{"compound": "La3InO6", "space_group": "R-3", "method": "DFT (r2SCAN)", "enthalpy of formation [eV per atom]": -3.21}
{"compound": "Fe3PtB2", "space_group": "P-1", "method": "DFT (r2SCAN)", "magnetic moment per atom [μ_B/atom]": 1.22}
{"compound": "K2LiAlAs2", "space_group": "P-4m2", "method": "hybrid DFT (HSE06)", "calculated direct band gap [eV]": 1.26, "bandgap calculated with spin–orbit coupling (SOC) [eV]": 1.12}
{"compound": "Cs2RbCuF6", "space_group": "Fm-3m", "method": "r²SCAN+U", "enthalpy of formation [eV per atom]": -2.56}
{"compound": "TlCoRhO4", "space_group": "Pmmn", "method": "DFT (r2SCAN)", "K0 [GPa]": 89}
{"compound": "alpha-HfNI", "method": "hybrid DFT (HSE06)", "calculated direct band gap [eV]": 2.60}
{"compound": "Ba2TaAs3", "space_group": "C2/c", "method": "r²SCAN+rVV10", "shear modulus [GPa]": 18, "elastic modulus (E) [GPa]": 46}
{"compound": "Ta2Se3", "space_group": "P21/m", "method": "DFT (r2SCAN)", "shear modulus [GPa]": 46, "elastic modulus (E) [GPa]": 114}
{"compound": "Mg6ZnVO8", "space_group": "P4/mmm", "method": "r²SCAN+U", "shear modulus [GPa]": 121, "elastic modulus (E) [GPa]": 295}
{"compound": "Ti5WAlSnO", "space_group": "Pmn21", "method": "DFT (PBEsol)", "enthalpy of formation [eV per atom]": -0.79}
{"compound": "Sc2Zr10Ga4C7Br", "space_group": "R-3m", "method": "DFT (PBEsol)", "ρ [g/cm³]": 6.28, "energy relative to competing phases [meV/atom]": 23, "N(EF) [per eV per atom]": 0.32}
{"compound": "Na4Zr3O8", "space_group": "P4132", "method": "DFT (r2SCAN)", "cell volume per atom [Å^3/atom]": 13.4}
{"compound": "BiSbSe2S", "space_group": "C2/m", "method": "r²SCAN+D4", "enthalpy of formation [eV per atom]": -0.34}
{"compound": "fcc Pt", "experiment": "mean surface energy = 2.28 J/m² (at the melting point)", "method": "DFT (r2SCAN)", "elongation of the Wulff shape": 1, "flatness of the minimum-surface-energy crystal shape": 1, "mean surface energy of the equilibrium morphology [J m-2]": 1.80, "5 nm particle formation energy [eV per atom]": 0.217, "particle sphericity from the Wulff construction": 0.96}
{"compound": "K2ZnMo2O8", "space_group": "P-3m1", "method": "DFT (r2SCAN)", "ρ [g/cm³]": 3.37, "energy relative to competing phases [meV/atom]": 80, "atomization energy per atom [eV per atom]": 4.94}
{"compound": "Pd5Be4P", "space_group": "P4/mmm", "method": "DFT (PBEsol)", "ρ [g/cm³]": 7.98, "N(EF) [per eV per atom]": 0.34}
{"compound": "Sr2MgWO6", "space_group": "I4/m", "system": "(100) surface plane", "method": "DFT (r2SCAN)", "surface energy [J m-2]": 1.23}
{"compound": "Pt3Cu2B", "space_group": "P4332", "method": "DFT (r2SCAN)", "cell volume per atom [Å^3/atom]": 12.9}
{"compound": "YBiAl2O6", "space_group": "Pmn21", "method": "DFT (r2SCAN)", "ρ [g/cm³]": 7.07, "energy relative to competing phases [meV/atom]": 53, "atomization energy per atom [eV per atom]": 6.00}
{"compound": "RbCa2Cl5", "space_group": "C2/m", "method": "r²SCAN+rVV10", "ρ [g/cm³]": 2.04, "energy relative to competing phases [meV/atom]": 79, "atomization energy per atom [eV per atom]": 4.11}
{"compound": "Pd4Si", "space_group": "Cmmm", "method": "DFT (r2SCAN)", "enthalpy of formation [eV per atom]": -0.47}
{"compound": "Ba2Nb7H2O8", "space_group": "I4/mmm", "method": "DFT (r2SCAN)", "cell volume per atom [Å^3/atom]": 14.3}
{"compound": "Sc2CoNi2Si", "space_group": "C2/m", "method": "DFT (r2SCAN)", "cell volume per atom [Å^3/atom]": 13.5}
{"compound": "Ba2Mo2O4(OH)F7", "space_group": "P1", "method": "hybrid DFT (HSE06)", "calculated Eg [eV]": 5.17}
{"compound": "NaMo2O5", "space_group": "P-1", "method": "DFT (r2SCAN)", "cell volume per atom [Å^3/atom]": 11.9}
{"compound": "GeSiHCl", "space_group": "P3m1", "method": "DFT (r2SCAN)", "cell volume per atom [Å^3/atom]": 22.3}
{"compound": "MoSeCl", "space_group": "P-1", "system": "H(i)", "method": "the study of a defect in HSE06 (with r²SCAN+rVV10's lattice and size correction)", "HSE06 donor charge transition level below the conduction band minimum [eV]": 0.97, "HSE06 defect acceptor level above the VBM [eV]": 0.77, "ionisation energy of the defect's deepest level with respect to the nearer band edge (HSE06) [eV]": 0.76, "E_f(H_i⁺, EF = E_VBM) from HSE06 referenced to H2(g) [eV]": 1.64}
{"compound": "Ti2Ir2PtZn", "space_group": "Cmmm", "method": "DFT (r2SCAN)", "magnetic moment per atom [μ_B/atom]": 0.00}
{"compound": "CaBiZnO2(AsO4)", "space_group": "Pnma", "system": "(111) surface plane", "method": "DFT (r2SCAN)", "surface energy [J m-2]": 0.80}
{"compound": "LiMgSb", "space_group": "P63mc", "method": "r²SCAN+rVV10", "cell volume per atom [Å^3/atom]": 24.1}
{"compound": "Ta6Ru6AsTe23", "space_group": "Cm", "method": "DFT (r2SCAN)", "cell volume per atom [Å^3/atom]": 27.2}
{"compound": "Pr2ZrS5", "space_group": "Pnma", "method": "r²SCAN+rVV10", "enthalpy of formation [eV per atom]": -2.24}